Simulation summary

According to r2SCAN+U+rVV10, V2Te2O7F2 [P-1] has an incompressibility of 51 GPa.

According to DFT-r2SCAN, BePo [P63mc] (temperature: 300) has a lattice thermal conductivity along [001] at 300 K obtained by solving the BTE with r2SCAN force constants of 35.10 W m⁻¹ K⁻¹.